DFT results

Cd3 Se1 Te3 Zn1 (No. 156) | DFT (LDA) | onset of strong absorption (10 per μm) 2.234 eV | reflectance at 589 nm 29.81 % | refractive index at 589 nm 3.355 | extinction coefficient at 589 nm 0.394 | refractive index at 193 nm 1.414 | extinction coefficient at 193 nm 2.232
Bi1 Cs6 Sb1 Se6 (No. 160), cell parameters taken from Cs6BiSbTe6 | DFT-PBEsol | onset of strong absorption (10 per μm) 2.404 eV | reflectance at 589 nm 21.66 % | refractive index at 589 nm 2.736 | extinction coefficient at 589 nm 0.116 | refractive index at 193 nm 1.345 | extinction coefficient at 193 nm 1.370
Ba1 Li4 Sb2 (No. 166), applied [0001]–[11-20] shear of +2.25% | HSE03 | onset of strong absorption (10 per μm) 1.899 eV | reflectance at 589 nm 36.92 % | refractive index at 589 nm 3.788 | extinction coefficient at 589 nm 1.046 | refractive index at 193 nm 0.961 | extinction coefficient at 193 nm 1.894
Hg2 Mg2 S3 Te1 (No. 8) | DFT-PBEsol | onset of strong absorption (10 per μm) 1.939 eV | reflectance at 589 nm 24.60 % | refractive index at 589 nm 2.850 | extinction coefficient at 589 nm 0.545 | refractive index at 193 nm 2.165 | extinction coefficient at 193 nm 1.752
Hf1 I2 O1 (No. 160), under an applied pressure of 0.5 GPa | r2SCAN+D3(BJ) | onset of strong absorption (10 per μm) 2.971 eV | reflectance at 589 nm 23.94 % | refractive index at 589 nm 2.910 | extinction coefficient at 589 nm 0.122 | refractive index at 193 nm 2.112 | extinction coefficient at 193 nm 1.346
Be1 Hg3 S1 Te3 (No. 25) | LAK (remark: doubtful: so small a gap may close between the k-points) | onset of strong absorption (10 per μm) 1.754 eV | reflectance at 589 nm 37.75 % | refractive index at 589 nm 3.762 | extinction coefficient at 589 nm 1.223 | refractive index at 193 nm 1.849 | extinction coefficient at 193 nm 2.128
chalcopyrite ZnSnP2 (I-42d), +1% biaxial strain in the (001) plane | DFT-HSE06 | onset of strong absorption (10 per μm) 2.639 eV | reflectance at 589 nm 29.59 % | refractive index at 589 nm 3.380 | extinction coefficient at 589 nm 0.139 | refractive index at 193 nm 1.914 | extinction coefficient at 193 nm 2.725
S2 Se1 Zn3 (No. 115) | DFT-PBEsol | onset of strong absorption (10 per μm) 3.104 eV | reflectance at 589 nm 23.18 % | refractive index at 589 nm 2.847 | extinction coefficient at 589 nm 0.158 | refractive index at 193 nm 1.984 | extinction coefficient at 193 nm 2.151
Bi2 Ca2 Se1 Sr2 (No. 139), under an applied pressure of 2 GPa | DFT-r2SCAN | onset of strong absorption (10 per μm) 1.634 eV | reflectance at 589 nm 36.22 % | refractive index at 589 nm 3.754 | extinction coefficient at 589 nm 0.971 | refractive index at 193 nm 0.991 | extinction coefficient at 193 nm 1.584
Ca3 P2 (No. 194) | DFT-PBEsol | onset of strong absorption (10 per μm) 2.198 eV | reflectance at 589 nm 30.02 % | refractive index at 589 nm 3.391 | extinction coefficient at 589 nm 0.320 | refractive index at 193 nm 1.260 | extinction coefficient at 193 nm 1.672
C1 K1 N1 (No. 9), under an applied pressure of 1.5 GPa | DFT-r2SCAN | onset of strong absorption (10 per μm) 6.580 eV | reflectance at 589 nm 4.692 % | refractive index at 589 nm 1.553 | extinction coefficient at 589 nm 0.000 | refractive index at 193 nm 1.902 | extinction coefficient at 193 nm 0.122; vs observed: C1 K1 N1 (cubic, Fm-3m) at ambient pressure: refractive index = 1.41 (at 589 nm)
BiPO4 (I41/amd) | LC-ωPBE | onset of strong absorption (10 per μm) 11.28 eV | reflectance at 589 nm 6.318 % | refractive index at 589 nm 1.671 | extinction coefficient at 589 nm 0.000 | refractive index at 193 nm 1.770 | extinction coefficient at 193 nm 0.000
In3Al2PSb4 (C2) | DFT-HSE06 | onset of strong absorption (10 per μm) 2.102 eV | reflectance at 589 nm 40.36 % | refractive index at 589 nm 4.430 | extinction coefficient at 589 nm 0.474 | refractive index at 193 nm 0.973 | extinction coefficient at 193 nm 2.412
NaLiTiTeO6 (R3) | mBJ | onset of strong absorption (10 per μm) 4.851 eV | reflectance at 589 nm 8.546 % | refractive index at 589 nm 1.826 | extinction coefficient at 589 nm 0.000 | refractive index at 193 nm 2.195 | extinction coefficient at 193 nm 0.716
Cu2 Se3 Si1 (No. 9), (100)-plane biaxial strain: +3% | DFT-HSE06 | onset of strong absorption (10 per μm) 1.737 eV | reflectance at 589 nm 30.95 % | refractive index at 589 nm 3.234 | extinction coefficient at 589 nm 0.898 | refractive index at 193 nm 2.413 | extinction coefficient at 193 nm 1.394
Ba2In2O5 (Ima2) | DFT-HSE06 | onset of strong absorption (10 per μm) 4.006 eV | reflectance at 589 nm 11.54 % | refractive index at 589 nm 2.029 | extinction coefficient at 589 nm 0.000 | refractive index at 193 nm 2.101 | extinction coefficient at 193 nm 0.446
RaPtCl6 (R-3m), +1.5% biaxial strain in the (0001) plane, other dimensions held | DFT-r2SCAN | onset of strong absorption (10 per μm) 2.643 eV | reflectance at 589 nm 17.69 % | refractive index at 589 nm 2.451 | extinction coefficient at 589 nm 0.042 | refractive index at 193 nm 1.430 | extinction coefficient at 193 nm 0.110
Cu1 In2 Na1 Se4 (No. 42) | Hartree-Fock | onset of strong absorption (10 per μm) 7.570 eV | reflectance at 589 nm 9.640 % | refractive index at 589 nm 1.901 | extinction coefficient at 589 nm 0.000 | refractive index at 193 nm 2.184 | extinction coefficient at 193 nm 0.000
Ag1 P1 S3 (No. 71) | DFT-HSE06 | onset of strong absorption (10 per μm) 4.042 eV | reflectance at 589 nm 13.55 % | refractive index at 589 nm 2.165 | extinction coefficient at 589 nm 0.000 | refractive index at 193 nm 2.325 | extinction coefficient at 193 nm 0.867
P1 Sb1 Sr2 Zn1 (No. 36), under an applied pressure of 4 GPa | HSE12 | onset of strong absorption (10 per μm) 2.356 eV | reflectance at 589 nm 30.66 % | refractive index at 589 nm 3.449 | extinction coefficient at 589 nm 0.324 | refractive index at 193 nm 1.606 | extinction coefficient at 193 nm 2.143
F6 H8 N2 Ti1 (No. 164), under an applied pressure of 1 GPa | HSE06+D3 | onset of strong absorption (10 per μm) 7.327 eV | reflectance at 589 nm 4.033 % | refractive index at 589 nm 1.503 | extinction coefficient at 589 nm 0.000 | refractive index at 193 nm 1.711 | extinction coefficient at 193 nm 0.000
anorpiment (As2S3) (P-1), at 2 GPa | HSE06+D3(BJ) | onset of strong absorption (10 per μm) 3.159 eV | reflectance at 589 nm 24.45 % | refractive index at 589 nm 2.956 | extinction coefficient at 589 nm 0.000 | refractive index at 193 nm 2.374 | extinction coefficient at 193 nm 2.124; vs observed: As2S3 (amorphous) at ambient pressure: refractive index = 2.415
ZnSb2SeSCl2 (Cm) | r2SCANh | onset of strong absorption (10 per μm) 2.823 eV | reflectance at 589 nm 28.68 % | refractive index at 589 nm 3.306 | extinction coefficient at 589 nm 0.020 | refractive index at 193 nm 1.732 | extinction coefficient at 193 nm 2.120
Be1 Ge1 Na2 P2 (No. 156) | DFT (LDA) | onset of strong absorption (10 per μm) 1.925 eV | reflectance at 589 nm 40.60 % | refractive index at 589 nm 4.359 | extinction coefficient at 589 nm 0.797 | refractive index at 193 nm 1.268 | extinction coefficient at 193 nm 2.547